With HSE, we obtain for monoclinic NaTiPO5 (C2/c) an average of the 6 shortest interatomic distances from the Ti site of 1.956 Å.
Calculations on monoclinic TiTa2VS8 (P2/m) with r2SCAN+D3(BJ) yield an average of the 6 shortest interatomic distances from the Ti site of 2.429 Å.
With r2SCAN+D3(BJ), we obtain for monoclinic TiZrS2Se2 (C2/m) an average of the 6 shortest interatomic distances from the Ti site of 2.495 Å.
With r2SCAN+D3(BJ), we obtain for Ti4Se5S3 (Pm) an average of the 6 shortest interatomic distances from the Ti site of 2.497 Å.
With r²SCAN, we obtain for monoclinic Ti4Se3S (C2) an average of the 6 shortest interatomic distances from the Ti site of 2.570 Å.
Calculations on monoclinic Sc4TiAsTe2 (P2/m) with r²SCAN (remark: not the ground state) yield an average of the 6 shortest interatomic distances from the Ti site of 2.948 Å.
Calculations on monoclinic HfTi2S6 (C2/m) with r2SCAN+D3(BJ) yield an average of the 6 shortest interatomic distances from the Ti site of 2.431 Å.
With r2SCAN+D3(BJ), we obtain for monoclinic Sn3TiS4Se4 (P2/m) an average of the 6 shortest interatomic distances from the Ti site of 2.547 Å.
Calculations on monoclinic HfTiS2Se2 (Cm) with rVV10 yield an average of the 6 shortest interatomic distances from the Ti site of 2.542 Å.
Calculations on Ti3ZrS3Se5 (Cm) with r2SCAN+D3(BJ) yield an average of the 6 shortest interatomic distances from the Ti site of 2.514 Å.
With r²SCAN, we obtain for monoclinic Ge2TiTe4 (C2/m) an average of the 6 shortest interatomic distances from the Ti site of 2.808 Å.
With GGA-PBEsol, we obtain for TiPtO4 (P2/m) an average of the 6 shortest interatomic distances from the Ti site of 1.963 Å.
With r2SCAN+D3(BJ), we obtain for monoclinic TiSSe (Cm) an average of the 6 shortest interatomic distances from the Ti site of 2.501 Å.
With HSE06+D3, we obtain for monoclinic TiPt2SSe5 (Cm) an average of the 6 shortest interatomic distances from the Ti site of 2.513 Å.
With GGA-PBEsol, we obtain for Ag3TiF7 (Cm) an average of the 6 shortest interatomic distances from the Ti site of 1.878 Å.
With HSE, we obtain for monoclinic Sr2Ti3O8 (C2/m) an average of the 6 shortest interatomic distances from the Ti site of 1.975 Å.
With GGA-PBEsol, we obtain for TiWCo3 (Cc) an average of the 6 shortest interatomic distances from the Ti site of 2.481 Å.
With r2SCAN+D3(BJ), we obtain for monoclinic Ti4S5Te3 (Pm) an average of the 6 shortest interatomic distances from the Ti site of 2.548 Å.